Calculated properties

Ti3Fe8Al in P3m1, #156 | MACE-MPA-0 (machine-learned potential) | shear modulus (Hill average): 68.43 GPa | Young's modulus (Hill average): 172.1 GPa | elastic constant C11: 213.3 GPa | elastic constant C12: 70.02 GPa | elastic constant C13: 65.25 GPa | elastic constant C33: 238.9 GPa
Mg4Sn3GeSb8 in P1, #1 | PET-MAD-S 1.6 (machine-learned potential) | shear modulus (Hill average): 16.93 GPa | Young's modulus (Hill average): 44.44 GPa | Poisson's ratio (Hill average): 0.312 | longitudinal speed of sound in a polycrystal: 3.679 km/s | transverse speed of sound in a polycrystal: 1.921 km/s | elastic Debye temperature: 197.6 K
Hf3InC in Cmcm, #63 | PET-OMat-S (machine-learned potential) | shear modulus (Hill average): 65.39 GPa | Young's modulus (Hill average): 166.4 GPa | Poisson's ratio (Hill average): 0.273 | longitudinal speed of sound in a polycrystal: 4.197 km/s | transverse speed of sound in a polycrystal: 2.346 km/s | elastic Debye temperature: 293.9 K
Cd3Hg2Se4Te in Imm2, #44 | DFT (r2SCAN) | shear modulus (Hill average): 14.35 GPa | Young's modulus (Hill average): 39.13 GPa | Poisson's ratio (Hill average): 0.363 | longitudinal speed of sound in a polycrystal: 3.213 km/s | transverse speed of sound in a polycrystal: 1.488 km/s
Ag2HfWO6 in Fm-3m, #225 | PET-OMat-S+D3(BJ) (machine-learned potential) | shear modulus (Hill average): 79.02 GPa | Young's modulus (Hill average): 208.4 GPa | elastic constant C11: 390.9 GPa | elastic constant C12: 92.36 GPa | elastic constant C44: 50.12 GPa | Poisson's ratio (Hill average): 0.319
Ga2AlTe4 in P1, #1 | PET-OMat-S (machine-learned potential) | shear modulus (Hill average): 11.06 GPa | Young's modulus (Hill average): 28.59 GPa | highest zone-centre vibration of the computed cell: 306.6 cm⁻¹ | energy relative to the I-42m order: 6.791 meV/atom | Poisson's ratio (Hill average): 0.292 | longitudinal speed of sound in a polycrystal: 2.812 km/s
ZrTi5S8 in Cmmm | MACE-MPA-0 (machine-learned potential) | shear modulus (Hill average): 44.05 GPa | Young's modulus (Hill average): 108.6 GPa | Poisson's ratio (Hill average): 0.233 | longitudinal speed of sound in a polycrystal: 5.532 km/s | transverse speed of sound in a polycrystal: 3.266 km/s | elastic Debye temperature: 420.1 K
WAlS4 in C2/m, #12 | PET-MAD-S 1.6 (machine-learned potential) | shear modulus (Hill average): 43.64 GPa | Young's modulus (Hill average): 104.5 GPa | Poisson's ratio (Hill average): 0.198 | longitudinal speed of sound in a polycrystal: 4.826 km/s | transverse speed of sound in a polycrystal: 2.962 km/s | elastic Debye temperature: 365.6 K
NbCu7 in Fm-3m, #225 | PET-OMat-S (machine-learned potential) | shear modulus (Hill average): 37.39 GPa | Young's modulus (Hill average): 102.8 GPa | elastic constant C11: 163.6 GPa | elastic constant C12: 123.7 GPa | elastic constant C44: 56.86 GPa | Poisson's ratio (Hill average): 0.375
Ta4CoAl3 in Cm | PET-OMat-S (machine-learned potential) | shear modulus (Hill average): 40.80 GPa | Young's modulus (Hill average): 112.7 GPa | Poisson's ratio (Hill average): 0.381 | longitudinal speed of sound in a polycrystal: 4.389 km/s | transverse speed of sound in a polycrystal: 1.925 km/s | elastic Debye temperature: 255.3 K
LaCoInGaBi in P1 | PET-OMat-S (machine-learned potential) | shear modulus (Hill average): 17.92 GPa | Young's modulus (Hill average): 48.15 GPa | highest zone-centre vibration of the computed cell: 290.9 cm⁻¹ | energy relative to the Pmmm order: 62.38 meV/atom | Poisson's ratio (Hill average): 0.344 | longitudinal speed of sound in a polycrystal: 3.105 km/s
Co3Pd2Fe3 in P3m1 | MACE-MPA-0 (machine-learned potential) | shear modulus (Hill average): 48.18 GPa | Young's modulus (Hill average): 131.0 GPa | elastic constant C11: 229.5 GPa | elastic constant C12: 143.0 GPa | elastic constant C13: 95.54 GPa | elastic constant C33: 270.2 GPa